Computed values

## Al2Cd4Y3 (C2/m)
HISS results
computed E_g: 0.00 eV

## Pb3P2Se6 (P-3), uniaxially strained by +1% along [1-100]
SCAN0 results
computed minimum direct band gap: 2.662 eV

## Zr2Sn3SSe9 (P3m1)
rev-vdW-DF2 results
remark: doubtful: the gap is so narrow that the bands may be inverted
orientationally averaged effective hole mass (harmonic average): 0.284 m_0

## yttrium monoantimonide (Pm-3m), with the lattice vectors of LaSb
MS-PBEl results
remark: doubtful
average band velocity magnitude at E_F: 3.780 10⁵ m/s

## Pd4Mo4VTi3 (P-1)
r²SCAN results
average volume per atom: 15.2 Å³ per atom

## As2InSe4Cl (C2/m)
HSE results
computed E_g: 1.53 eV

## Zn6Cu2Mg (C2/m)
r²SCAN results
average volume per atom: 13.9 Å³ per atom

## 4BS (Pb5SO8), (001) plane strained biaxially by +1%
HSE results
computed minimum direct band gap: 3.376 eV

## Al2P4N3As3 (Amm2), with the lattice vectors of Al2B4N3As3
HSE06+D3(BJ) results
computed E_g: 0.00 eV

## Te2Se (P63mc), started as P63mc
B3LYP results
computed E_g: 1.26 eV

## SnNi6Sr2 (C2/m)
GGA-PBEsol results
formation energy: -0.03 eV per atom

## Mn2CoMgB (P4/mmm)
r²SCAN results
average DOS within approximately ±0.2 eV of the Fermi level: 0.324 states/eV per atom
spin polarisation of the electronic states near the Fermi level: 13.87 %
largest on-site spin moment: 3.370 Bohr magnetons